Simulation summary

| compound | system | theory | remark | ionisation energy of occupied level 13, counted from the highest, degenerate levels grouped [eV] | ionisation energy of occupied level 14, counted from the highest, degenerate levels grouped [eV] | ionisation energy of occupied level 15, counted from the highest, degenerate levels grouped [eV] | ionisation energy of occupied level 16, counted from the highest, degenerate levels grouped [eV] | ionisation energy of occupied level 17, counted from the highest, degenerate levels grouped [eV] | ionisation energy of occupied level 18, counted from the highest, degenerate levels grouped [eV] |
|---|---|---|---|---|---|---|---|---|---|
| gaseous RuCpEt | name: (cyclopentadienyl)(ethyl)ruthenium | G0W0@ωB97X-D3(BJ)//ωB97X-D3(BJ) | not checked against measurements | 15.4 | 17.5 | 17.9 | 19.6 | 22.5 | 23.9 |